Calculated properties

| formula | space group | theory | calculated band gap [eV] | expt. |
|---|---|---|---|---|
| RuAsP | P2/m | r2SCAN | 0.31 | RuAsP (phase not stated): optical gap = 0.8 eV (298 K, approximate, sintered powder, diffuse reflectance) |